First-principles data

| formula | symmetry | functional | formation energy [eV/atom] |
|---|---|---|---|
| CaCu4Al2 | I4/mmm | r2SCAN meta-GGA | -0.2 |